crystal, symmetry, method, plasma frequency [eV], rms Fermi velocity [×10⁵ m/s], resistivity times mean free path [×10⁻¹⁶ Ω m²], lowest plasma frequency [eV], highest plasma frequency [eV], resistivity times mean free path along best axis [×10⁻¹⁶ Ω m²]
Y2NiZn16, "R3m, No. 160", DFT (r2SCAN), 3.49, 4.37, 19.4, 3.32, 3.82, 16.7
Co3S4, "C2/m, No. 12", DFT (r2SCAN), 1.31, 1.98, 62.6, 0.90, 1.80, 36.7
SrPd3In2, "P6/mmm, No. 191", DFT (r2SCAN), 4.81, 9.60, 22.2, 2.44, 7.59, 9.60
Ta2NbW5, "I4/mmm, No. 139", DFT (r2SCAN), 6.95, 8.68, 9.38, 6.30, 7.25, 8.67
Ca4Au3, R-3m, DFT (r2SCAN), 3.46, 3.81, 18.8, 3.33, 3.52, 18.2
Ta3V7Si6, P-62m, DFT (r2SCAN), 1.84, 1.80, 28.8, 1.60, 2.24, 19.5
La2Pt4Ge3Bi, "P-4m2, No. 115", DFT (r2SCAN), 4.35, 5.30, 14.5, 3.65, 4.66, 12.6
La5Ga2Te, "I4/mcm, No. 140", DFT (r2SCAN), 2.01, 2.31, 29.9, 1.82, 2.35, 22.6
YMgCo2Ni2, "Imm2, No. 44", DFT (r2SCAN), 3.32, 3.79, 19.7, 3.13, 3.52, 16.5
Sr2Pd2Au15, R-3m, DFT (r2SCAN), 5.26, 8.59, 15.9, 4.78, 6.10, 12.0
HfPt5Zn2, "I4/mmm, No. 139", DFT (r2SCAN), 4.15, 5.46, 16.3, 3.97, 4.49, 15.5
UAsTe, P4/nmm, r²SCAN+rVV10, 3.55, 4.30, 29.4, 0.65, 4.32, 20.6
ThGa2, "P6/mmm, No. 191", DFT (r2SCAN), 2.87, 6.02, 36.8, 2.59, 2.99, 34.0
Na3Sr(O2)4, Fmmm, DFT (r2SCAN), 1.62, 1.59, 31.6, 1.04, 2.06, 20.6
Co5NiPt2, "Pbam, No. 55", DFT (r2SCAN), 5.71, 4.22, 9.34, 5.69, 5.73, 9.00
Sr2Pt4Si3Sb, P-4m2, DFT (r2SCAN), 4.64, 6.23, 14.8, 2.41, 5.42, 10.7
Pt2GaSi, Pmmn, DFT (r2SCAN), 7.16, 9.85, 9.80, 5.75, 8.13, 7.49
SrRuIrGa2, I-4m2, DFT (r2SCAN), 3.63, 4.22, 16.3, 2.39, 4.11, 13.1
Ba2Rh2Ir3B4, "Fmmm, No. 69", DFT (r2SCAN), 3.15, 4.16, 23.5, 2.62, 3.59, 18.8
CaCr2P2, I4/mmm, DFT (r2SCAN), 3.37, 4.16, 18.4, 1.97, 3.88, 13.8
Zr2CoCu, "Amm2, No. 38", DFT (r2SCAN), 2.61, 2.80, 21.8, 2.35, 2.76, 19.9
La2AgGa3Al4, "P-4m2, No. 115", DFT (r2SCAN), 2.69, 4.94, 38.7, 1.79, 3.04, 31.3
Pd3PtCu12, "P4/mmm, No. 123", DFT (r2SCAN), 6.71, 7.35, 8.83, 6.68, 6.76, 8.64
CaPd4CuGa2, "R-3m, No. 166", DFT (r2SCAN), 5.69, 6.91, 11.2, 4.47, 6.21, 9.52